First-principles data

| Compound | Space group | Functional | Remark | E_form [eV per atom] |
|---|---|---|---|---|
| CoAsO₃ | R3c, #161 | MS2 | doubtful: it includes the strain energy of another functional's geometry | -1.24 |